Simulation summary

According to PBEsol on r2SCAN+rVV10 geometries, a freestanding (001)-oriented HfO$_{2}$ thin film 6 cation layers thick, cut from the ferroelectric orthorhombic Pca2_1 phase (bulk polarization along c, both surfaces with 2 H$_{2}$O adsorbed apiece per 26 Å² cell, surface polarity assigned as cleaved) (remark: not checked against measurements) has a parent bulk phase energy with the monoclinic (P21/c) bulk set to zero of 60.0 meV per cation.
According to PBEsol on r2SCAN+rVV10 geometries, a free-standing ZrO$_{2}$ slab (parent phase: tetragonal P42/nmc, orientation: (001), cation layers: 6) (top and bottom surfaces each with 1 HCl added per 26 Å², Miller indices of the 3.6 × 3.6 × 5.2 Å cell) (remark: not checked against measurements) has a parent bulk phase energy with the monoclinic (P21/c) bulk set to zero of 78.7 meV per cation.
At the PBEsol on r2SCAN+rVV10 geometries level, a free-standing (101) film of 8 cation layers cut from polar orthorhombic (Pca21) Hf0.5Zr0.5O2 (polar axis c, Hf and Zr in alternate planes, 1×2 cell, with 3 × (F⁻ added on the positive face and O replaced by F on the negative face) per 74 Å² cell) (remark: not checked against measurements) shows a parent bulk phase energy with the monoclinic (P21/c) bulk set to zero of 55.2 meV per cation and a ΔE$_{vac}$ (P+ surface minus P− surface) of 0.27 eV.